Simulation summary

Within RPBE on rescaled rev-vdW-DF2 geometries, one Cl atom filling a single Si vacancy 0.4 Å beneath the Sc-terminated (010) facet of ScSi (axes c < a < b, Cl relaxes off the site) (remark: the same calculation in rev-vdW-DF2 missed its lab check on pure metals) is found to have a ΔE for host + HCl(g) → host with Cl replacing one Si + ½ H2(g) + Si(s) of -0.73 eV.
Within r²SCAN ΔSCF, the F_{C}-Va_{Si} complex in 4H-SiC (4H polytype, charge -1, on the Si site with 4 C at 1.88 to 1.89 Å and the C site with 4 Si at 1.88 to 1.90 Å, atom: Si with 3 C at 1.83 to 1.84 Å and 1 F at 1.91 Å, 1.9 Å from the defect) (remark: such values missed their lab check; the frozen core may make Si's shifts 10 to 20% too large; less sure, as charge may have moved towards the hole) is found to have a Si 2p BE shift referenced to the same crystallographic site in the pristine host of 0.91 eV, a Si 2p core-level shift with respect to the site-averaged pristine bulk value of 0.89 eV and a core-hole screening component of the silicon 2p XPS chemical shift vs. the same crystallographic site in the defect-free crystal of -0.08 eV.
The etch step (*O)3SiF + SF4(g) → (*O)2SiF2 + *OSF3 (SF4 breaking the Si-O back bond) on low-cristobalite SiO2(101) carrying 4.9 single silanol (≡Si–OH) sites per nm² (1.63 nm² cell) was studied in HSE06-D3(BJ)//r²SCAN+rVV10 with a ωB97M-V cluster correction (remark: not checked against measurements), where its ΔE_ads prior to reaction (< 0 when bound) equals -0.52 eV and its energy of the product state with respect to the non-interacting reactants equals 0.59 eV.
An O atom (bonded to 1 In, 1 Ga and 1 Zn at 1.84 to 2.09 Å) in amorphous indium gallium zinc oxide with an atomic ratio of In:Ga:Zn = 3:1:2 (defect-free, quenched sample 1) was studied in HSE06 on r²SCAN geometries (remark: such values missed their lab check; a learned potential made the glass), where its ¹⁷O quadrupole coupling constant (C_Q) equals 5.77 MHz.
Within CCSD(T)//ωB97X-D3(BJ), cleavage of the CH2F–O bond in gas-phase CH2FO (parent molecule: fluoromethoxy radical) (remark: not checked against measurements) is found to have a dissociation energy at 0 K of 4.28 eV.
Within ωB97M-V//ωB97X-D3(BJ), the gas-phase dissociative electron attachment e⁻ + ZnCl(dmae) → Zn(dmae) + Cl⁻ (dmae: 2-dimethylaminoethoxo) (remark: not checked against measurements) is found to have a 0 K thermochemical limit for the reaction of 1.15 eV.
The reaction HBpin → C6H12BO2* + H* (by C-H scission; HBpin = pinacolborane) on bare Cu(111) surface (0.88 nm² cell, gas at 10 Pa) was studied in transition-state theory on optB88-vdW//r²SCAN+rVV10 (remark: r2SCAN+rVV10 missed its lab check on sticking probabilities; with estimated vibrations), where its decadic logarithm of the rate coefficient in s⁻¹ for reaction out of the adsorbed state at 250 °C equals -0.8.
Within RPBE on r²SCAN geometries, interstitially incorporated W in amorphous Pd78Cu6Si16 (relaxed from the largest voids, mean over sites) (remark: the same calculation in r2SCAN missed its lab check; a learned potential made the glass; single hops understate the barrier to diffusion) is found to have a smallest single-jump activation barrier of 0.85 eV.
The Va_{O}-Va_{O} complex in InGaZnO4 (indium gallium zinc oxide) (space group P2/m) (with its cations ordered, on the O site with 1 Ga + 3 In neighbours at a mean 2.15 Å and the O site with 1 Ga + 3 In neighbours at a mean 2.15 Å, net spin 1 μB at charge +3 and 0 μB at charge +2) was studied in HSE06 hybrid DFT (remark: one charge is never the lowest (negative U); such values missed their lab check), where its Franck–Condon energy E_FC in final charge state +3, from the ground-state geometry of initial charge state +2 equals 1.02 eV, its Huang–Rhys factor in charge state +3, starting from the geometry of charge state +2 equals 52, its accepting-mode phonon energy ħΩ for charge state +3, along the +3/+2 configuration coordinate equals 16 meV, its Franck–Condon energy E_FC in final charge state +2, from the ground-state geometry of initial charge state +3 equals 0.90 eV, its Huang–Rhys factor in charge state +2, starting from the geometry of charge state +3 equals 42 and its accepting-mode phonon energy ħΩ for charge state +2, along the +3/+2 configuration coordinate equals 17 meV.
HfGe2 (hafnium germanide) (space group Cmcm) (r2SCAN structure, axes c < a < b) was studied in LAK + Boltzmann transport with a constant mean free path (remark: the same calculation in r2SCAN missed its lab check; so anisotropic that a polycrystal's value can lie far from the mean), where its apparent carrier concentration from the magnitude of the mean Hall coefficient at 295 K equals 0.302 ×10²² cm⁻³ and its carrier Hall mobility normalised to a mean free path of 1 nm at 295 K equals 9.63 cm²/(V s).
A Si atom (bonded to 3 O at 1.59 to 1.74 Å and 1 Si at 2.36 Å; 1.4 Å from the defect's centre; 2.9 Å into the amorphous SiO2 from the electrode's outer plane) at an O vacancy (3.8 Å into the amorphous SiO2 from the electrode's outer plane) in a stack of amorphous SiO2 film with TiN(001) top and bottom electrodes and 1.7 × 10¹⁴ cm⁻² of extra oxygen was studied in LAK ΔSCF on r²SCAN geometries (remark: atoms' shifts narrowly missed their lab check; one small model of the interface; the frozen core made Si's shifts 12% too large in test molecules), where its ΔE_B(Si 2p) relative to the same atom in the defect-free system equals -0.63 eV.
Within HSE06 on r²SCAN geometries (VASP), S on As's site at the coherent twin boundary on (111) in GaAs (space group F-43m) (a rotation twin, charge +1, relative to its site in the bulk on the polar fault's lower-energy side) (remark: not checked against measurements; uncertain by about 0.005 eV from the potential step across the fault) is found to have an E_seg (hexagonal stacking, 1.2 Å from the fault midplane toward the cation face) of -0.018 eV and a site energy at 2.1 Å from the fault center toward the anion face (cubic stacking) of -0.002 eV.
the reaction CH3CO* → CH3* + CO* on Mo(321) was studied in harmonic transition-state theory on optB88-vdW//rev-vdW-DF2 (remark: the same calculation in rev-vdW-DF2 missed its lab check on barriers), where its 200 °C forward rate constant, log10(k/s⁻¹) equals 0.7, its 300 °C forward rate constant, log10(k/s⁻¹) equals 3.0, its 400 °C forward rate constant, log10(k/s⁻¹) equals 4.6 and its log10 of the backward rate constant in site⁻¹ s⁻¹ at 300 °C and unit coverages equals -1.8.
the reaction of adsorbed AlH(CH3)2Cl with adsorbed Ti(CH3)Cl2 to give adsorbed Ti(CH3)2Cl2 and adsorbed AlH(CH3)Cl on Al-terminated γ-TiAl(110) was studied in rev-vdW-DF2 (remark: this method puts whole depositions too far uphill; a bond is so stretched that an adsorbate may be little more than its pieces), where its ΔE of reaction with adsorbates at infinite separation equals -0.36 eV.
Within PBE0-D3(BJ) on r²SCAN+rVV10 geometries, the reaction Al-O + H2 → Al-H + H-O of one molecule with one Al-O bond in amorphous Al2O3 (at one 1.79 Å bond picked as typical, with the attacked Al bonded to 5 O, and the leaving O to 3 Al at angles of 121° and 129° to the bond) (remark: the same calculation in r2SCAN+rVV10 missed its lab check on reaction energies; a learned potential made the glass; other bonds change too; the search is unsure in glasses with a metal; the attacked bond doesn't fully break) is found to have a reaction energy ΔE referenced to the isolated molecule and the bare glass, negative if favorable of 1.80 eV.
Within r²SCAN+rVV10//PBE0-D3(BJ), the gas-phase reaction cyclo[C(CH2CH3)(SiH3)CHCHCHCH] → EtCp + SiH3 (remark: not checked against measurements) is found to have a reaction enthalpy at 298 K of 252.1 kJ mol⁻¹.
Within r²SCAN ΔSCF, Ga on In's site next to interstitial H in bixbyite In2O3 (space group Ia-3) (charge +1, on the In site with 6 O at 2.13 to 2.23 Å, atom: Ga with 5 O at 1.89 to 2.09 Å, part of the defect) (remark: such values missed their lab check, which had only other elements) is found to have a Ga 2p core-level binding energy shift relative to substitutional Ga on the In site in charge state 0 of 0.54 eV, an initial-state component of the Ga 2p XPS chemical shift, referenced to gallium substituting for indium in the 0 charge state of 0.57 eV and a final-state component of the Ga 2p CLS (vs. Ga_In with q = 0) of -0.03 eV.
Within DFT-LDA, wurtzite GaN co-doped with Zn (16.7% of cation sites) and Nb (8.33% of cation sites) (stress-free, one quasi-random Ga36Zn8Nb4N48 cell, lowest unconstrained path found for polarization reversal in 48 formula units) (remark: not checked against measurements) is found to have a barrier height for polarization switching of 105.7 meV per formula unit.
Within ωB97M-V//ωB97X-D3(BJ), the gas-phase dissociation Ir(acac)(C2H4) → Ir(acac) + C2H4 (acac: acetylacetonato) (remark: not checked against measurements) is found to have a dissociation energy at 0 K of 2.47 eV.
an isolated pair of neutral La and Hf atoms (lowest electronic state found, head-on collision, by centre-of-mass energy) was studied in scalar-relativistic CCSD(T) (remark: not checked against measurements), where its distance of closest approach r_0 at E = 1000 eV equals 0.751 Å.
An O atom (bonded to 3 Al at 1.84 to 1.90 Å; 3.0 Å from the defect's centre; 5.3 Å into the amorphous Al2O3 from the interface at the Ga face (0001) of Al0.25Ga0.75N) at an O vacancy (charge 0; 4.8 Å into the amorphous Al2O3 from the interface at the Ga face (0001) of Al0.25Ga0.75N) in a stack of Al2O3 on Al0.25Ga0.75N(0001) was studied in HSE06 hybrid DFT (remark: one small model of the interface; the glass has partly ordered; atoms move off their sites), where its ground-state IAO charge of O equals -0.87 e.
Within ωB97M-V//ωB97X-D3(BJ), the gas-phase dissociation AlMe(NMe2)2⁻ → AlMe(NMe2) + NMe2⁻ (remark: not checked against measurements; the ion is at best metastable) is found to have a dissociation energy at 0 K of 3.19 eV.
o-Hf0.5Zr0.5O2 (Pca2₁, polar) ((111) film at +3% biaxial strain, one quasi-random Hf16Zr16O64 cell) was studied in r²SCAN+rVV10, where its volumetric mass density equals 7.993 g/cm^3 and its effective phonon frequency of the polar modes equals 271 cm-1.
gaseous Mn(CO)4⁺ (quintet, cation of: tetracarbonylmanganese) was studied in ωB97M-V//ωB97X-D3(BJ) (remark: a ground state's spin is unsure), where its electronic energy difference (triplet minus quintet) equals 0.19 eV.